DyCu3S3 (dysprosium copper sulfide) in R-3, temperature: 300, doping: 20 / scattering in proportion to the density of states in r2SCAN / thermoelectric power for 10²⁰ electrons/cm³ at 300 K assuming a relaxation time inversely proportional to the density of states: -141 μV K⁻¹ / S (p = 10²⁰ cm⁻³, T = 300 K, τ⁻¹ ∝ DOS): 85 μV K⁻¹
layered hexagonal MoMgN2, temperature: 300, doping: 20 / scattering in proportion to the density of states in r2SCAN with spin-orbit coupling / thermoelectric power for 10²⁰ electrons/cm³ at 300 K assuming a relaxation time inversely proportional to the density of states: -209 μV K⁻¹ / S (p = 10²⁰ cm⁻³, T = 300 K, τ⁻¹ ∝ DOS): 48 μV K⁻¹